Formula & Space group & Theory & Remark & Energy relative to the composition-weighted average of Fe$_2$NiB$_2$ and Fe$_2$CoB$_2$ in their Cmmm forms [meV atom⁻¹] \\
\hline
Fe$_4$CoNiB$_4$ (iron cobalt nickel boride) & C2/m & PBEsol+SOC & doubtful: it includes the strain energy of another functional's geometry & 4.009 \\